Computed values

At the HSE06 level, a defect pair of a fluorine interstitial and lithium replacing gallium in wurtzite GaN (space group P6<sub>3</sub>mc) (lowest formation energy configuration for each q) (remark: the pair may not be bound; not checked against measurements) shows a trace of the relaxation volume tensor for q = -3, E<sub>F</sub> at the VBM of 12.0 Å^3, a relaxation volume (charge state -3, electron reservoir at the CBM) of -6.3 Å^3, a rate of change of the formation energy with equibiaxial tensile strain in (001), charge -3, Fermi level at the top of the valence band of -152 meV/%, a minimum ∂E<sub>form</sub>/∂ε over orientations, uniaxial tension along [100] with lateral relaxation, charge state -3, Fermi level at E<sub>v</sub> of -60 meV/% and an upper limit over orientations of the formation energy vs. tensile strain slope, uniaxial stress along [100], charge -3, Fermi energy at the valence band edge of -48 meV/%.
At the ωB97M-V//PBE0-D3(BJ) level, gaseous ZrMe (remark: a ground state's spin is unsure) shows an energy of the quartet relative to the doublet of 11.6 kJ/mol.
At the B3LYP-D4/C-PCM level, the InAs model cluster InCl<sub>2</sub>(H<sub>2</sub>O)-AsH<sub>2</sub> at the third transition state of its indium–arsenic bond cleavage by HF in aqueous medium (3 further explicit waters, etchant at 1 mol/L, a path on which the metal first binds the new group; at this point: In-As breaks) (remark: the vibrations don't confirm a saddle) shows a distance between the central In and the leaving As of 3.712 Å and an absolute value of the imaginary frequency of 28 1/cm.
According to harmonic transition-state theory on r²SCAN+rVV10//rev-vdW-DF2, scission of surface-bound Si<sub>3</sub>H<sub>8</sub> into surface-bound SiH<sub>3</sub>SiH<sub>2</sub> and SiH<sub>3</sub> on the Co/Si termination of CoSi(100) (remark: the same calculation in rev-vdW-DF2 missed its lab check on barriers; an adsorbate has partly split; it probably has a faster way to split; the slab's lower magnetic state isn't used) has a log10(k<sub>f</sub>/s⁻¹) at 200 °C of 7.6, a log10(k<sub>f</sub>/s⁻¹) at 300 °C of 8.5 and a log10(k<sub>f</sub>/s⁻¹) at 400 °C of 9.2.
At the LAK on r²SCAN geometries level, an O atom (bonded to 4 In at 2.13 to 2.50 Å) (the higher in coupling of 2 such) in non-crystalline In<sub>2</sub>O<sub>3</sub> (pristine structure from quench run 1) (remark: such values missed their lab check; a learned potential made the glass) shows a ¹⁷O QCC (C_Q) of 1.84 MHz.
At the transition-state theory on rev-vdW-DF2//r²SCAN+rVV10 level, the reaction HfCp(NMe2)3 → C11H22HfN3* + H* (by C-H scission; HfCp(NMe2)3 = (cyclopentadienyl)tris(dimethylamido)hafnium) at a full inhibitor layer of butanoic acid (bound by nPrCOOH → C4H7O* + O* + ½ H2; 4.0 per nm²), less one molecule per cell, on clean W(110) (1.48 nm² periodic slab, gas held at 10 Pa) (remark: not checked against measurements; with estimated vibrations) shows an activation energy for reaction out of the adsorbed state from the Arrhenius equation at 250 °C of 0.91 eV, a log10 of the surface reaction rate constant relative to the adsorbed state, k in s⁻¹, T = 250 °C of 4.3, a base-10 logarithm of the reverse rate coefficient in s⁻¹ at 250 °C of 5.0 and a log10 of the reaction probability at 250 °C of -5.5.
According to one-shot HSE06 on r²SCAN+rVV10 orbitals and geometries, a free-standing (110) film of 5 cation layers cut from tetragonal (P42/nmc) ZrO2 (indexed on a 3.6 × 3.6 × 5.2 Å cell, bare, held to its symmetry) (remark: not checked against measurements; keeps its phase only while its symmetry is held) has a surface energy per unit area (mean of both faces) of 1.87 J/m^2 and an energy above the bulk monoclinic (P21/c) polymorph of 714.2 meV per cation.
According to r²SCAN-D4//PBE0-D3(BJ), the gas-phase reaction PH → P + H has a bond dissociation energy at 298 K (as an enthalpy) of 305.8 kJ/mol.
According to HSE06, a defect pair of an oxygen-site vacancy and titanium replacing hafnium in m-HfO<sub>2</sub> (charge -1, spin 1/2, on the O site with 3 Hf at a mean 2.08 Å, about C1 symmetry, nucleus: Hf with 7 O at 2.05 to 2.24 Å, 3.55 Å from the atom with the most spin) (remark: hardly checked against measurements for such a metal; the isotropic part lacks core polarization) has a hafnium-177 hyperfine interaction tensor eigenvalue closest to zero of 6.51 MHz, a ¹⁷⁷Hf A-tensor eigenvalue of intermediate magnitude of 7.10 MHz and a ¹⁷⁷Hf HFC principal value A<sub>ii</sub> (greatest in magnitude) of 7.51 MHz.
At the HSE06 level, a gallium interstitial in 4H-SiC (most stable configuration on the diffusion path) (remark: a rival form or path lies close; not checked against measurements) shows an algebraically smallest eigenvalue of P<sub>ij</sub>, the elastic dipole tensor, in the +1 charge state with E<sub>F</sub> at the valence-band edge (positive if the crystal expands) of 19.0 eV, an elastic dipole P<sub>mid</sub> (intermediate eigenvalue, positive for outward expansion of the crystal), charge +1, E<sub>F</sub> = VBM of 19.7 eV and a most positive principal value of the elastic dipole tensor for charge state +1, Fermi level pinned at the VBM (positive for an expansive defect) of 26.2 eV.
At the BEEF-vdW on rescaled rev-vdW-DF2 geometries level, C diffusion toward the bulk at the Si-terminated NiSi<sub>2</sub>(111) surface (2.0 C nm⁻², initial state: lowest-energy site ≤ 2.58 Å deep, final state: lowest-energy site 2.58–5.16 Å deep) (remark: not checked against measurements) shows an E<sub>a</sub> (overall, without ZPE) of 0.94 eV.
According to RPBE//r²SCAN+rVV10, a neutral Bi atom on Si's site in (2×1) phase of Cl-covered Si(001) (periodic surface cell, 2.36 nm²) (remark: r2SCAN+rVV10 missed its lab check) has an E(top layer) − E(layer 9) of -0.36 eV, a second-layer (first subsurface layer) segregation energy, referenced to the ninth layer, negative if favourable of -0.20 eV, a segregation energy from the ninth to the third atomic layer (between the dimer rows), negative if favourable of -0.15 eV, a third-layer segregation energy under a dimer row, referenced to the ninth layer, negative if favourable of 0.06 eV, a ΔE<sub>seg</sub> (L9 → L4, trough site between dimer rows), <0 favourable of -0.19 eV and a fourth-layer segregation energy under a dimer row, referenced to the ninth layer, negative if favourable of 0.10 eV.
At the r²SCAN-D4//PBE0-D3(BJ) level, the gas-phase reaction Al(CH3)ClI → Al(CH3)Cl + I (remark: not checked against measurements) shows a reaction enthalpy Δ<sub>r</sub>H at T = 298 K of 336.0 kJ/mol.
At the harmonic transition-state theory on optB88-vdW//rev-vdW-DF2 level, HCO* decomposition into CO* and H* on rhodium (111) precovered with 6.0 CO nm⁻² (cell cross-section 1.01 nm^2) (remark: the same calculation in rev-vdW-DF2 missed its lab check on clean surfaces' barriers) shows a log10(k<sub>f</sub>/s⁻¹) at 200 °C of 8.5, a log10(k<sub>f</sub>/s⁻¹) at 300 °C of 9.4, a log10(k<sub>f</sub>/s⁻¹) at 400 °C of 10.0 and a log₁₀(k_−1/s⁻¹), reverse step, per site with θ = 1 for each reacting adsorbate, T = 300 °C of 0.3.
At the rev-vdW-DF2 level, the reaction CH3N(CH2)CHCHN(CH3)CH3* → CH3N(CH2)CHCHN(CH2)CH3* + H* on Ni-terminated δ-Ni2Si(100) (axes b < a < c) shows a C–H distance in the transition state, breaking bond of 1.60 Å, an imaginary frequency of the transition state (magnitude, rigid slab) of 956 1/cm, a q<sub>ads</sub>(TS), net Bader charge of -0.03 e and a ZPE correction to the forward barrier of -0.13 eV.
According to LAK on r²SCAN geometries, an In atom (bonded to 6 O; 2.82 Å from the defect) at interstitial H (charge +1; as a hydroxyl; nearest metals Ga at 2.4 Å, In at 2.6 Å, In at 2.7 Å, In at 2.8 Å and In at 3.1 Å) in amorphous In-Ga-Zn oxide (In:Ga:Zn = 2:1:3) (remark: such values missed their lab check, which had only other elements; a learned potential made the glass) has a ¹¹⁵In NQCC (C_Q) of 173 MHz.
According to a collision-limit estimate on PBE0-D3(BJ) with Lindemann falloff, the gas-phase reaction CH2CCHC(CH2)OH → CH2CCHC(CH2)O + H (remark: not checked against measurements) has a decadic logarithm of the maximum rate coefficient in s⁻¹ at 300 °C in 100 Pa of N<sub>2</sub> of -14.0.
At the RPBE//r²SCAN+rVV10 level, the reaction CH3(g) + H* → CH4(g) (abstraction by a radical) at a surface P atom on H-covered, 2×2-reconstructed In<sub>0.5</sub>Ga<sub>0.5</sub>P(001) surface (one hydrogen bonded to each dimer, in-plane cell area 1.28 nm²) (remark: not checked against measurements; one random arrangement of the alloy) shows a reactant adsorption energy (negative if bound) of 0.02 eV, an overall reaction energy, from separated reactants to separated products of -1.48 eV, a reaction energy to the adsorbed product state, referenced to the separated reactants, before desorption of -1.34 eV and a desorption energy of the gas-phase product of -0.15 eV.
According to r²SCAN+rVV10, one In atom on defect-free freestanding single-layer 1H-WSe<sub>2</sub> (remark: not checked against measurements) has a ΔE‡ for passage through the sheet, relative to the landing site of 5.38 eV.
At the r²SCAN on r²SCAN+rVV10 geometries level, a free-standing (100) film of 8 cation layers cut from tetragonal (P42/nmc) Hf0.5Zr0.5O2 (indexed on a 3.6 × 3.6 × 5.2 Å cell, Hf and Zr in alternate planes, with 1 H2O taken up on each face per 37 Å² cell) (remark: not checked against measurements; it may have no barrier to the lower form; sensitive to the arrangement of H; only metastable) shows an unsigned vacuum potential jump ΔV<sub>vac</sub> between opposite faces of 1.05 eV.
According to binary-encounter-Bethe (BEB) theory on Hartree-Fock orbitals with an ωB97M-V threshold, gaseous FeCp(CO) (name: carbonyl(cyclopentadienyl)iron) (remark: not checked against measurements; Hartree-Fock's electronic state may differ from DFT's) has a peak electron-impact total ionization cross section (TICS) of 15.8 Å² and an electron energy at the peak of the ionisation cross section of 82 eV.
At the r²SCAN-D4//ωB97X-D3(BJ) level, the gas-phase dissociative ionization e⁻ + Sb(OMe)2 → Sb(OMe) + OCH3⁺ (rearranged) + 2 e⁻ (remark: not checked against measurements) shows a minimum energy thermochemically required for the reaction at 0 K of 10.13 eV.
At the ωB97M-V//ωB97X-D3(BJ) level, the gas-phase dissociation CuCp(PH3) → Cu(PH3) + Cp (remark: not checked against measurements) shows a bond dissociation energy D_0 of 3.61 eV.
According to PBE0-D3(BJ)/SMD//B3LYP-D4, the aqueous reaction Si(CH3)(OSiH3)3 + NH3 → Si(CH3)(NH2)(OSiH3)2 + SiH3(OH) (undissociated molecules at 1 mol/L in pure water, no explicit solvent) (remark: checked against only a few measurements) has a free-energy change ΔG from reactants to products at 25 °C of 53.8 kJ/mol.